Calculated properties

C14H11Cl2N [No. 4] | r2SCAN + spin-orbit coupling | hole-band spin splitting 0.00 meV | spin splitting Δ_CB 0.00 meV
Au1 Cs4 H3 [No. 47] | r2SCAN + spin-orbit coupling | hole-band spin splitting 0.00 meV | spin-splitting coefficient α_VB 0.00 eV Å | spin splitting Δ_CB 0.00 meV | conduction band spin splitting parameter α_c 0.00 eV Å
O3 Sn1 Ti1 [No. 11] | r2SCAN + spin-orbit coupling | hole-band spin splitting 0.00 meV | spin-splitting coefficient α_VB 0.00 eV Å | spin splitting Δ_CB 0.00 meV | conduction band spin splitting parameter α_c 0.00 eV Å
Ba2 In2 O5 [No. 25] | r2SCAN + spin-orbit coupling | hole-band spin splitting 0.00 meV | spin splitting Δ_CB 0.00 meV | conduction band spin splitting parameter α_c 0.05 eV Å